Compound, Theory, Valence offset (film less substrate) [eV], Conduction offset (film less substrate) [eV]
"F-43m BAs(111)A on P63/mmc BN(0001), fit 2", r²SCAN+rVV10 with HSE06 band edges, 2.43, -1.33